DFT results

orthorhombic Al2O3 (Pbcn, orthorhombic), substitutional selenium on the oxygen site (site 1 of 2), 1 out of 24 | r²SCAN | theoretical widest gap near the Fermi level 4.449 eV | theoretical gap between filled and empty levels 4.449 eV; vs observed: undoped Al2O3 (phase not stated): band gap = 8.7 eV (approximate value)
orthorhombic BaTiO3 (C2221, orthorhombic) | CAM-B3LYP | theoretical widest gap near the Fermi level 6.675 eV | theoretical gap between filled and empty levels 6.675 eV; vs observed: BaTiO3 (P4mm): band gap = 3.1 eV (undoped, approximate)
CdZn7S8 (Pm) | LDA | theoretical widest gap near the Fermi level 1.934 eV | theoretical gap between filled and empty levels 1.934 eV
tetragonal Cs2AgBiBr6 (I4/mmm, tetragonal), substitutional tellurium on the bromine site, 1 out of 18 | HSE06 | theoretical widest gap near the Fermi level 0.936 eV | net spin moment of the cell 0.981 μB | largest spin moment on one atom 0.408 μB; vs observed: undoped Cs2AgBiBr6 (double perovskite, Fm-3m): band gap = 2.19 eV
tetragonal Ag2ZnSiTe4 (I-42m, tetragonal), substitutional boron on the silicon site, 1 out of 5 | BEEF-vdW | theoretical widest gap near the Fermi level 0.224 eV | theoretical gap between filled and empty levels 0.000 eV
Rb2MgZn2Se4 (C2/m), Ca substituting for Mg, 1 in 4 | PBEsol+D3 | theoretical widest gap near the Fermi level 1.903 eV | theoretical gap between filled and empty levels 1.903 eV
orthorhombic Ag2GeSSe2 (Cmc21, orthorhombic) | HSE06 | theoretical widest gap near the Fermi level 1.124 eV | theoretical gap between filled and empty levels 1.124 eV
ScAlO3 perovskite, substitutional lutetium on the scandium site, x_Lu = 12.5% | HSE06 | theoretical widest gap near the Fermi level 6.567 eV | theoretical gap between filled and empty levels 6.567 eV
LiNbWO6 (P-421m) | HSE06 | theoretical widest gap near the Fermi level 3.877 eV | theoretical gap between filled and empty levels 3.877 eV
rhombohedral Sr3Lu4O9 (R3, rhombohedral) | PBEsol | theoretical widest gap near the Fermi level 3.261 eV | theoretical gap between filled and empty levels 3.261 eV
triclinic Li6CuB4O10 (P1, triclinic), neutral oxygen vacancy (site 4 of 10), supercell of 42 atoms | DSH (remark: doubtful) | theoretical widest gap near the Fermi level 4.580 eV
tetragonal ordered AlP0.2Sb0.8 (I-4, tetragonal), neutral aluminum vacancy (next to 1 P and 3 Sb), supercell of 40 atoms | HSE06 | theoretical widest gap near the Fermi level 1.126 eV | theoretical gap between filled and empty levels 0.000 eV